With r2SCAN, we obtain for CrN (space group P63/mmc, no. 194) a mean local plus induced spin moment per Cr atom of 2.46 Bohr magnetons. With r²SCAN+rVV10, we obtain for CsRuCl6 (space group R-3m, no. 166) a mean local plus induced spin moment per Ru atom of 3 Bohr magnetons.